Q: What does r2SCAN+rVV10 give for a Hf atom (in C8H12HfNO2; bonded to N, 2 O and 5 C, and to O of the surface) of the adsorbed product of the step O-Hf(C5H5)(NMe2)2* + HCOOH → O-Hf(C5H5)(NMe2)(O2CH)* + HNMe2 (earlier: HfCp(NMe2)3 binds at O-H and loses NMe2 as HNMe2) on α-cristobalite SiO2(101) with 4.9 single silanols per nm² (coverage 0.61 per nm²) (remark: the product may have lower forms)?
A: The vertical offset Δz from the highest non-H atom of the pre-adsorption surface is 1.7 Å.

Task: estimate the r2SCAN+rVV10 result for an O atom (in O2; bonded to O, and to 2 Hf of the surface; O-O 1.40 Å, O-surface Hf 2.19 to 2.30 Å) of reacted O3 (split into O2 (on Hf) and O (on Hf and O)) on clean m-HfO2(001) (surface coverage 0.95 nm⁻²) (remark: the surface is metastable, as it has a lower form; other products may be lower).
Answer: vertical offset Δz from the highest non-H atom of the pre-adsorption surface 0.3 Å